{"formula": "Cu3In2GaSe6", "sg": "C2", "case": "(001) surface, ending in CuInSe over Se, from the bulk band edges", "xc": "DFT-r2SCAN", "ionization energy [eV]": 5.02}
{"formula": "CdTe", "case": "complex of As on the Te site and the Te vacancy", "xc": "DFT-HSE06", "remark": "the host may rearrange around As_Te–v_Te(-1); shallow levels aren't counted", "lower limit of the stable charge-state range [e]": -1}
{"formula": "A15 Mo3Si", "sg": "No. 223", "case": "(100) surface plane, terminated by a half layer of Mo, with Mo2Si beneath", "xc": "DFT-r2SCAN", "directionally averaged tensile surface stress [N/m]": 2.2}
{"formula": "xenotime ErPO4", "case": "Hf on the Er site", "xc": "r2SCAN with HSE06 band edges", "zero-phonon energy for hole capture at a centre of charge 0 [eV]": 6.04, "Franck–Condon shift for hole capture at charge 0 [eV]": 0.87, "mean phonon energy Eph for capture of a hole by the 0 charge state [meV]": 97, "lower limit on the Huang–Rhys factor for hole capture by a center of charge 0": 9.0, "crossing-point barrier for nonradiative multiphonon hole capture by the center in charge state 0 [eV]": 7.70, "vertical emission energy for radiative hole capture by the 0 state [eV]": 5.17}
{"formula": "4H-SiC", "case": "complex of P on the C site and interstitial O", "xc": "DFT-HSE06", "association energy for Fermi level at the conduction band minimum (> 0 is attractive) [eV]": 0.96, "association energy for neutral pair from neutral constituents (> 0 is attractive) [eV]": 0.01}
{"formula": "monoclinic Sc2NiGeSi", "sg": "No. 12", "case": "(010) surface plane, Sc2NiGeSi-terminated, with Sc2NiGeSi beneath", "xc": "DFT-r2SCAN", "work function Φ [eV]": 4.08}
{"formula": "Bi2Te2O5(TeO3)2", "sg": "P21/c", "case": "Sb on Te's site, site 4e at 0.18 0.64 0.07, in the growth that favours it most", "xc": "r2SCAN with HSE06 band edges", "E_f(q = +1, EF = E_VBM) [eV]": -0.60, "E_f(q = -1, EF = E_VBM) [eV]": 2.85}
{"formula": "monoclinic Cu2ZnSiTeS3", "sg": "No. 8", "case": "F on the S site, 2a position with (x, y, z) = (0.86, 0, 0.71)", "xc": "r2SCAN with HSE06 band edges", "transition level (+/-) above Ev [eV]": 1.14, "transition level (+/-) below Ec [eV]": 0.70}
{"formula": "InGeTe3", "sg": "P-31m", "case": "interstitial H, in the growth that favours it most", "xc": "r2SCAN+rVV10 with HSE06 band edges", "defect formation energy E^f for a mid-gap Fermi level [eV]": 1.31}
{"formula": "wurtzite InSb", "sg": "No. 186", "case": "neutral Sb vacancy, Sb-rich", "xc": "r2SCAN+rVV10", "defect formation enthalpy ΔHf [eV]": 2.70}
{"formula": "monoclinic Ba2MnSi2O7", "sg": "No. 15", "case": "(010) surface plane, terminated by 2 Ba, with 2 O beneath, from the bulk band edges", "xc": "r2SCAN+U", "ionization energy [eV]": 3.00}
{"formula": "zircon-type ScPO4", "case": "C on the O site", "xc": "DFT-HSE06", "remark": "further charges may be stable", "acceptor ionization energy (0/-) [eV]": 3.70, "acceptor level (0/-) below Ec [eV]": 2.99, "double acceptor level (-/2-) above Ev [eV]": 4.78, "double acceptor level (-/2-) below Ec [eV]": 1.92}